Computed values

| Formula | Space group | System | Theory | Theoretical band gap [eV] |
|---|---|---|---|---|
| CoLaBN | P4/nmm, tetragonal | (100) face, 9.2 Å film | HSEsol+SOC | 0.00 |